Simulation summary

Task: estimate the rev-vdW-DF2 on r2SCAN+rVV10 geometries result for one Kr atom in SiO2 in a low-density amorphous state (passing through a ring of 10 Si and 10 O at one periodic cell's bottleneck, centred 2.87 Å from the nearest atom of the undisturbed structure, closest contact 3.01 Å between Kr of the gas and O of the glass) (remark: not checked against measurements; the glass is a bond-switching model).
Answer: permeation barrier (highest point on the lowest-barrier path through the glass, relative to the free gas) 0.09 eV and overall diffusion barrier along the optimal minimum-energy path (MEP) through the glass, referenced to the lowest-energy site 0.37 eV